Computed values

1. Al2W3N6 in Cm, no. 8: HSE06 calculated energy gap 1.1 eV
2. AgSc2O2(PO4) in C2/c, no. 15: r2SCAN+rVV10 ΔHf -2.8 eV per atom
3. bromine pentafluoride in P-1, no. 2: r2SCAN+rVV10 D_calc 3.49 g cm⁻³, ΔE vs. competing phases -116 meV atom⁻¹, cohesive energy 2.02 eV per atom [experiment: BrF5 (Cmc21): density = 3.09 g/cm³ (212 K)]
4. MgAl6As4Te4 in F-43m, (110) surface: r2SCAN (remark: may be polar) surface energy γ 0.7 J m⁻²
5. Co2TiSi in Pnma: r2SCAN (remark: the magnetic order is undecided) maximum local magnetic moment 0.76 μ_B, saturation magnetic polarisation Js 0.00 T, absolute spin polarisation at the Fermi level 0.00 %, energetic preference for ferromagnetism over the lowest-lying alternative ordering -3 meV per magnetic atom [experiment: Co2TiSi (phase not stated): saturation moment per atom = 0.49 μB (at 4.2 or 5 K)]
6. boron oxide-I: AFQMC on cohesion (against r2SCAN) cohesive energy correction ΔE_coh from AFQMC -0.09 eV per atom
7. VPdAu in Imm2, no. 44: r2SCAN maximum local magnetic moment 1.94 μ_B, saturation magnetic polarisation Js 0.00 T, absolute spin polarisation at the Fermi level 0.00 %, energetic preference for ferromagnetism over the lowest-lying alternative ordering -167.6 meV per magnetic atom
8. FeNi2 in Cmmm, no. 65: r2SCAN D_calc 8.74 g cm⁻³, ΔE vs. competing phases 12 meV atom⁻¹, cohesive energy 4.77 eV per atom, total DOS at the Fermi energy 0.77 per eV per atom [experiment: FeNi2 (awaruite, Pm-3m): density = 8.1 g/cm³ (natural mineral, specific gravity, minor Co, S and SiO2)]
9. chromium diboride in R-3m, no. 166: r2SCAN ΔHf -0.3 eV per atom [experiment: CrB2 (C32, hexagonal, P6/mmm): formation enthalpy = -31 kcal/mol]
10. FeRuP3 in Pmn21, no. 31: r2SCAN+rVV10 ΔHf -0.6 eV per atom
11. LiLuO2 in R-3m, no. 166: a fit to the RPA's screening (on r2SCAN's bands) range-separation parameter 1.43 Å⁻¹
12. HgBe4Se5 in P21, no. 4: r2SCAN+rVV10 calculated energy gap 2.8 eV
13. RhSiSe3Cl in R-3, no. 148: r2SCAN+rVV10 volume per atom 24 Å³ per atom
14. Ta7C in C2/m, no. 12: r2SCAN D_calc 15.88 g cm⁻³, ΔE vs. competing phases 113 meV atom⁻¹, cohesive energy 8.07 eV per atom, total DOS at the Fermi energy 0.84 per eV per atom
15. La2GeTe4 in P-4m2, no. 115, without spin polarization: r2SCAN+rVV10 ΔHf -1.3 eV per atom
16. NdAlBi2 in P-1, no. 2: r2SCAN+rVV10 volume per atom 28 Å³ per atom